- rhombohedral Y2IrPd3 (R-3m, No. 166), external pressure of 12 GPa: GGA-PBEsol density of states within about 0.2 eV of the Fermi level 0.720 states/eV per atom